DFT results

## WCu3 (space group Fm-3m), (001) in-plane biaxial strain of -3.6%
r²SCAN results
remark: doubtful: the average over energy may be far from the value at the Fermi level itself, and can even change the other way
density of states within about 0.2 eV of the Fermi energy: 0.549 states/eV per atom

## HgInGa4Se8 (space group P-42m), (001) in-plane biaxial strain of +1%
r2SCAN+rVV10 results
density of states within about 0.4 eV of the Fermi energy: 0.254 states/eV per atom